Computed values

crystal	theory	remark	C-H distance in the transition state (breaking bond) [Å]	magnitude of the transition state's imaginary frequency (rigid slab) [cm-1]	net Bader charge on the adsorbate in the transition state [e]	zero-point correction to the forward barrier [eV]
CH₃(ads) → CH₂(ads) + H(ads) on TiN(100) with mixed N/Ti termination	rev-vdW-DF2	a much lower path may exist	1.82	619	-0.12	-0.09